Formula  System  Method  Remark  Result
interstitial H near the HfO₂–GaAs(001) interface (Ga-terminated GaAs)  5.4 Å into the GaAs from interface 2, the lower cation-terminated (001) face of GaAs against HfO2, bonded to 1 As + 1 Ga at charge +1, bonded to 1 Ga at charge -1  HISS  one site in one model; its depth differs with its charge; the same calculation in HSE06 missed its lab check  ε(+1/-1) − E_VBM, GaAs 1.06 eV
interstitial H near the pseudomorphic In₀.₅Ga₀.₅P/GaAs(001) interface  0.4 Å into the GaAs from interface 1, bonded to 1 P at charge +1, bonded to 1 Ga at charge -1  HISS  one site in one model; its depth differs with its charge; the same calculation in HSE06 missed its lab check  ε(+1/-1) − E_VBM, GaAs 1.08 eV
Ga vacancy near the Al₂O₃/Ga-terminated GaAs(001) interface  9.0 Å into the GaAs from interface 2, the lower cation-terminated (001) face of GaAs against Al2O3, at a site bonded to 4 As  HISS  one site in one model; a metastable level in HSE06; the same calculation in HSE06 missed its lab check  ε(-1/-2) − E_VBM, GaAs 0.59 eV